DFT results

| Formula | Symmetry | Functional | Binding energy of a hydrogen-like donor [meV] | Orbital radius of a hydrogen-like donor [Å] | Static permittivity that screens a point charge |
|---|---|---|---|---|---|
| magnesium cadmium selenide Mg3CdSe4 | P-43m, #215 | r2SCAN+rVV10 | 54.9 | 18.1 | 7.3 |
| bismuth gallium oxide BiGaO3 | R3c, #161 | r2SCAN | 6.9 | 26.8 | 39.1 |
| SnS2 (tin disulfide) | Fd-3m, #227 | r2SCAN+rVV10 | 44.1 | 13.0 | 12.5 |
| cubic cadmium telluride | - | r2SCAN+rVV10 | 11.7 | 58.7 | 10.5 |
| silver aluminum tin sulfide AgAlSnS4 | I-4, #82 | r2SCAN | 63.2 | 13.7 | 8.4 |
| barium calcium bismuth sulfide Ba2Ca2Bi2S | I4/mmm, #139 | r2SCAN+rVV10 | 8.3 | 36.4 | 23.3 |
| GaSbSe3 | Cmc21 | r2SCAN+rVV10 | 20.9 | 18.1 | 19.5 |
| Zn4TeSe3 | R3m, #160 | r2SCAN+rVV10 | 18.2 | 40.4 | 9.8 |